amorphous InZnO_x (In/Zn = 1/3), O atom (bonded to 1 In and 3 Zn; 2.73 Å from the defect) at interstitial H (charge +1; as a hydroxyl; nearest metals Zn at 2.4 Å, Zn at 2.4 Å, Zn at 2.6 Å, In at 2.6 Å and In at 2.9 Å) by HSE06 on r2SCAN geometries (remark: such values missed their lab check; a learned potential made the glass) -> quadrupole coupling C_Q of ¹⁷O 1.24 MHz
cubic BAs (F-43m), interstitial Fe, charge +1, 3 unpaired electrons by PBEsol (remark: its small supercell probably lowers the symmetry; rough, as its electronic state depends on the k-points; sensitive to a small gap between the defect's levels) -> stretching force constant between Fe and As (the 6th nearest As) 4.0 eV/Å²
Ga–As bond cleavage in Ga(OH)<sub>2</sub>(H<sub>2</sub>O)-AsH<sub>2</sub> (a cluster model of GaAs) by HF in aqueous solution, microsolvated by 4 extra waters, 1 mol/L etchant, metal binds the entering ligand first by r2SCAN-D4/SMD//B3LYP-D4 (remark: this method missed its lab check; the metal has fewer neighbors than in many solids, so may react far more easily than its film; the metal may hold too few waters; ωB97M-V's barriers on metals are below measured ones) -> Gibbs energy barrier at 25 °C (largest rise from the reactants or any minimum reached first) 69.6 kJ/mol, log10 of the Eyring rate per bond in s⁻¹ (25 °C, 1 mol/L of etchant) 0.6
parallel bilayer of CdI2-type ZnBr2 with its upper layer shifted 5/6 of the cell's long diagonal from AbC CaB stacking, site labels read bottom to top with capitals for anions, AbC AbC stacking at 1/3 by r2SCAN+rVV10 (remark: not checked against measurements) -> energy relative to AbC AbC stacking 33.19 meV per unit cell, interlayer spacing between the facing atomic planes 3.620 Å
amorphous In-Ga-Zn-O (In:Ga:Zn = 1:2:1), Ga atom (bonded to 5 O; 3.97 Å from the defect) at an O vacancy (charge 0; the missing O was bonded to 1 In and 2 Ga; nearest metals Ga at 1.5 Å, Ga at 1.6 Å, In at 2.3 Å, Zn at 2.9 Å and Zn at 2.9 Å) by HSE06 on r2SCAN geometries (remark: such values missed their lab check; a learned potential made the glass) -> quadrupole coupling C_Q of ⁷¹Ga 10.7 MHz
bilayer of H-WSTe (S-W-Te from the bottom) in AbA BcB stacking, stacking notation starts at the bottom, capitals mark anions by HSE06 on r2SCAN+rVV10 geometries (remark: not checked against measurements) -> valence band maximum relative to the vacuum above (at Γ) -3.272 eV, share of the valence band maximum on layer 1 from the bottom 97 %, share of the valence band maximum on layer 2 from the bottom 3 %, conduction band minimum relative to the vacuum above (at K) -2.912 eV, share of the conduction band minimum on layer 1 from the bottom 0.00 %, share of the conduction band minimum on layer 2 from the bottom 100 %
amorphous GaZnO_x (Ga/Zn = 1/2), Zn atom (bonded to 4 O; 3.60 Å from the defect) at an O vacancy with one H 3.9 Å away (charge -1; as H on metal; the missing O was bonded to 1 Ga and 3 Zn; the metals nearest to the vacant site are Zn at 1.5 Å, Zn at 1.6 Å, Zn at 1.8 Å, Zn at 2.0 Å and Zn at 3.3 Å) by LAK on r2SCAN geometries (remark: such values missed their lab check; a learned potential made the glass; metals trap two of the electrons, and in HSE06 such forms are almost never as stable as charge +1) -> quadrupole coupling C_Q of ⁶⁷Zn -22.4 MHz
the aqueous cleavage of the Si-N bond of Si(OH)2F-NHSiH3 (a cluster model of silicon nitride) by H3PO4 with H3O⁺, 3 further explicit waters, etchant at 1 mol/L, its parts already together, associative path by LC-ωPBE-D3(BJ)/SMD//B3LYP-D4 (remark: this method missed its lab check; ωB97M-V's Si-N barriers are far below those from measured etch rates) -> Gibbs energy barrier at 25 °C (largest rise from the reactants or any minimum reached first) 27.0 kJ/mol, log10 of the Eyring rate per bond in s⁻¹ (25 °C, 1 mol/L of preassociated etchant) 8.1
Si<sub>2</sub>H<sub>6</sub>* → SiH<sub>3</sub>SiH<sub>2</sub>* + H* on the Si-terminated Mo<sub>3</sub>Si(110) surface with 3.7 N(CH<sub>3</sub>)<sub>2</sub>/nm² preadsorbed, surface cell area 1.35 nm² by harmonic transition-state theory on rev-vdW-DF2 (remark: this method missed its lab check on clean surfaces' barriers; the layer rearranges into a higher form than its reference, and a lower one may exist; an adsorbate has partly split; an adsorbed state may be short-lived; the saddle has no imaginary mode on a rigid slab; the search may have missed a lower arrangement of the layer) -> log10 of the forward rate constant in s⁻¹ (200 °C) 11.3, log10 of the forward rate constant in s⁻¹ (300 °C) 11.6, log10 of the forward rate constant in s⁻¹ (400 °C) 11.8
4H-SiC (P63mc) with Pb on 2.78% of the C sites (1.3×10²¹ cm⁻³), periodic array of neutral dopants, site beside 4 Si (hexagonal), at the undoped r2SCAN lattice, site symmetry 3m, no spin-orbit coupling by LAK on r2SCAN geometries (remark: not checked against measurements; another form is close in energy, and other methods may prefer it) -> computed mean energy of the third-lowest impurity band in the gap (above the valence band edge) 1.56 eV, computed bottom of the third-lowest impurity band in the gap (above the valence band edge) 1.18 eV, computed top of the third-lowest impurity band in the gap (above the valence band edge) 1.85 eV, filling of the third-lowest impurity band in the gap 100 %, share on Pb of the third-lowest impurity band in the gap 32 %, share on Pb's neighbors of the third-lowest impurity band in the gap 22 %
otherwise adsorbate-free GaAs(110) surface, reaction Cl* + H* → HCl(g) (recombinative desorption) at two top atoms that face each other across a trough (Ga-Cl and As-H), 1.35 nm² surface cell by HSE06-D3(BJ)//r2SCAN+rVV10 (remark: not checked against measurements) -> reaction energy (to the separated products) 1.11 eV
protolytic elimination of HF from W(CH<sub>3</sub>O)<sub>2</sub>F<sub>4</sub> + CH<sub>3</sub>OH to form W(CH<sub>3</sub>O)<sub>3</sub>F<sub>3</sub> in the gas phase by ωB97X-D3(BJ) -> reaction entropy at 298 K and 1 bar -13.8 J/(mol K), zero-point contribution to the reaction enthalpy -6.4 kJ/mol
amorphous InGaZnO4 with 6.9 OH per nm², band of the Si-H stretch of SiH3 bonded to O (the highest in wavenumber of 3 such; one mode per cell) at the reacting site before the step O-H* + O-SiH3* → (O)2SiH2* + H2 (earlier: SiH3(NiPr2) binds at O-H and loses NiPr2 as HNiPr2), 1.2 nm² cell by PBEsol (remark: such values missed their lab check in r2SCAN+rVV10; one small patch, and a learned potential made the glass) -> harmonic wavenumber 2156 cm-1
otherwise adsorbate-free GaN(10-10) surface, reaction Zn(C2H5)2(g) + NH2* → NH(ZnC2H5)* + C2H6(g) (exchange with a surface group; the two bonds swap partners) at a surface Ga atom, neighbouring N capped by H, 1.32 nm² simulation cell by HSE06-D3(BJ)//r2SCAN+rVV10 (remark: not checked against measurements; a barrierless path may exist; a higher saddle may lie on the way; the saddle covers only a later part of the step; the saddle covers only part of the step) -> reverse barrier (from the adsorbed products) 0.44 eV
corundum (aluminum oxide), Ge<sub>Al</sub>-C<sub>Al</sub>, charge-state-specific ground-state geometry by DD-r2SCAN (remark: not checked against measurements) -> lowest principal value of the elastic dipole (positive if it expands the crystal) (charge +2, Fermi level at the valence band top) -5.3 eV, middle principal value of the elastic dipole (positive if it expands the crystal) (charge +2, Fermi level at the valence band top) -5.3 eV, highest principal value of the elastic dipole (positive if it expands the crystal) (charge +2, Fermi level at the valence band top) 22.7 eV
CH3OH adsorbed on Ir(111) precovered with 2.5 Me-amd per nm², 1.61 nm² cell, Me-amd: N,N'-dimethylacetamidinate by rev-vdW-DF2 (remark: this method missed its lab check on clean surfaces) -> adsorption energy (negative if bound) -0.69 eV
single F-for-O substitution in an amorphous oxide with cation composition In:Ga:Zn = 1:1:2, averaged over 4 defect sites whose anion is coordinated to 1 In and 2 Zn, electron chemical potential at the CBM, atomic reservoirs ½F<sub>2</sub> and ½O<sub>2</sub> by HSE06 (remark: a learned potential made the glass; not checked against measurements) -> formation energy (charge +1) -0.66 eV
amorphous SiO<sub>2</sub> surface carrying 4.1 × 10¹⁴ OH/cm², band of the Si-O stretch of OH bonded to Si (mixed with the bend of OH bonded to Si; motion of the slab's own bonds; the higher in wavenumber of 2 such; one mode per cell) at the reacting site after the step O-H* + O-MoCl4* → (O)2MoCl3* + HCl (earlier: MoCl5 binds at O-H and loses Cl as HCl), cell area 1.5 nm² by rev-vdW-DF2 (remark: not checked against measurements; one small patch, and a learned potential made the glass; another conformer than in r2SCAN+rVV10; the product may have lower forms) -> infrared intensity (per cell, field normal to the surface) 46 km/mol
interstitial F in amorphous Ga-Zn oxide (Ga:Zn = 2:1), at a site where it rests at charge -1 as a fluoride ion, with F bonded to Ga at 1.84 Å, Fermi level at the conduction band minimum, against ½F2 by HSE06 (relaxed in HSE06) (remark: a learned potential made the glass; not checked against measurements; one site in one model) -> formation energy (charge -1) -3.25 eV
single W adatom on the Cu(100) surface whose outermost layer is one-quarter Zn by PBEsol (remark: the same calculation in r2SCAN+rVV10 missed its lab check on metal adatoms; the adatom is metastable, as it's lower once it enters or rearranges the surface; functionals disagree on its spin; the added element's arrangement is assumed) -> adsorption energy from the free atom (negative if bound) -3.992 eV
amorphous In-Ga-Zn-O (In:Ga:Zn = 1:1:4), O atom (bonded to 2 In and 2 Zn; 3.35 Å from the defect) at an O vacancy (charge 0; the missing O was bonded to 1 In, 1 Ga and 2 Zn; nearest metals Ga at 1.6 Å, Zn at 1.7 Å, In at 2.1 Å, Zn at 2.6 Å and Ga at 3.3 Å) by LAK on r2SCAN geometries (remark: such values missed their lab check; a learned potential made the glass; the sign means little, as η is near 1) -> quadrupole coupling C_Q of ¹⁷O -2.12 MHz
β-Ga2O3 (C2/m), F on O's site next to a vacancy of Ga, on the Ga site with 4 O neighbours at a mean 1.84 Å and the O site with 3 Ga neighbours at a mean 1.91 Å, net spin 1 μB at charge -1 and 0 μB at charge -2, in a metastable form at charge -2 by DD-r2SCAN -> transition level above valence band (-1/-2) 3.08 eV, transition level below conduction band (-1/-2) 2.46 eV
amorphous HfO<sub>2</sub> surface carrying 6.7 × 10¹⁴ OH/cm², band of the antisymmetric Hf-O stretch of O bonded to two Hf (one mode per cell) at the reacting site before the step O-HfCl3* + H2O → O-HfCl2(OH)* + HCl (earlier: HfCl4 binds at O-H and loses Cl as HCl), cell area 1.2 nm² by r2SCAN+rVV10 (remark: one small patch, and a learned potential made the glass) -> mean length of the stretching bonds 1.904 Å, Cartesian force constant between the bond's two atoms (along the bond) 24.0 eV/Å², share of the named motion in the band 79 %
baddeleyite (zirconium dioxide), Mg<sub>Zr</sub>-Cl<sub>O</sub>, charge -2, spin 1/2, on the O site with 3 Zr at a mean 2.09 Å, about C1 symmetry, nucleus: Cl with 1 Mg at 2.35 Å and 2 Zr at 2.48 to 2.53 Å, part of the defect, 2.48 Å from the atom with the most spin by PBEsol on HSE06 geometries -> quadrupole coupling eQVzz/h of ³⁵Cl 9.82 MHz, net spin on the atom (in its Voronoi cell) 0.010 electrons
SiO2 on Si0.75Ge0.25(110) strained to Si, Si dangling bond (backed by three Si, a centre of the Pb family) with added Cl near the interface, 1.0 Å into the Si0.75Ge0.25 from interface 1 by HSE06 (remark: one site in one model; the site was built around H, so may be tight; a lower structure may be missing; not checked against measurements) -> passivation reaction energy (negative if exothermic) exchanging atoms with Cl2 molecules (Fermi level at mid-gap of Si0.75Ge0.25) -2.42 eV, passivation reaction energy (negative if exothermic) from HCl, releasing 1/2 H2 (Fermi level at mid-gap of Si0.75Ge0.25) -1.44 eV
diamond cubic Si (Fd-3m), Sn on Si's site next to Te on Si's site, net spin 1 μB at charge +1 and 0 μB at charge 0 by HISS + one-dimensional multiphonon theory with HSE06 coupling (remark: depends on the cell's size; other routes probably dominate; such values missed their lab check badly, and real capture can be far faster) -> direct multiphonon capture cross-section at 300 K (electron capture at charge +1) 5e-15 cm²
amorphous In-Ga-Zn-O (In:Ga:Zn = 4:2:3), Zn atom (bonded to 3 O and 1 H; to 5 O without the defect; 1.82 Å from the defect) at an O vacancy with one H 2.2 Å away (charge -1; as H on metal; the missing O was bonded to 1 In, 1 Ga and 2 Zn; the metals nearest to the vacant site are Zn at 1.4 Å, Ga at 1.5 Å, Zn at 2.0 Å, In at 2.4 Å and Zn at 3.4 Å) by LAK on r2SCAN geometries (remark: such values missed their lab check; a learned potential made the glass; it may ionize in a larger cell; metals trap two of the electrons, and in HSE06 such forms are almost never as stable as charge +1; the sign means little, as η is near 1) -> quadrupole coupling C_Q of ⁶⁷Zn 15.2 MHz
regular O atom (as a self-trapping site) near the interface of amorphous HfO2 on amorphous InGaZn4O7, 3.7 Å deep in the a-HfO<sub>2</sub> layer measured from interface 1, bonded to 2 Hf by HSE06 (remark: one site in one model; this method missed its lab check) -> isotropic O-17 hyperfine coupling of the atom with the most spin (charge state +1) -46.8 MHz
S out-diffusion at the Al/Co-terminated CoAl(110) surface, areal density 1.5 S nm⁻², outward hop from the lowest-energy site between 2.15 and 4.3 Å deep to the lowest-energy on-surface site by RPBE on rescaled rev-vdW-DF2 geometries (remark: not checked against measurements; magnetic, but relaxed without spin; metastable, as a structure with a displaced host atom lies lower; the saddle leads to a state with a displaced host atom; not the effective barrier, as the route passes a lower minimum that would trap the atom) -> energy of the saddle point relative to the starting site (without zero-point energy) 1.19 eV
gas-phase ion-pair production with cation rearrangement (e⁻ + LaCl<sub>2</sub>(NiPr<sub>2</sub>) → LaCl<sub>2</sub>⁻ + NiPr<sub>2</sub>⁺ + e⁻) by ωB97M-V//ωB97X-D3(BJ) (remark: not checked against measurements) -> thermochemical threshold energy at 0 K 7.19 eV
the third transition state in the aqueous cleavage of the Mo-O bond of MoO2(OH)-OMoO2OH (a cluster model of MoO3) by HF2⁻, 2 further explicit waters, etchant at 1 mol/L, a path on which the metal first binds the new group; at this point: H transfer by ωB97M-V/SMD//B3LYP-D4 -> Mo-O Wiberg bond order (bond to the leaving group) 0.50, intrinsic atomic orbital charge on the central Mo 1.97 e, intrinsic atomic orbital charge on the leaving O -0.84 e
Al(CH3)3 adsorbed on Mo(321) precovered with 7.2 Cl per nm², 1.11 nm² cell by rev-vdW-DF2 (remark: this method missed its lab check on clean surfaces; an adsorbed state may be short-lived) -> adsorption energy (negative if bound) -0.62 eV, change in adsorption energy from the clean surface (positive if weaker) 1.85 eV